Simulation summary

cubic hafnium carbide HfC (Fm-3m), point defect Nb_Hf by optB86b-vdW on r²SCAN geometries (remark: not checked against measurements) → solution energy (against bulk Nb and bulk Hf) 0.59 eV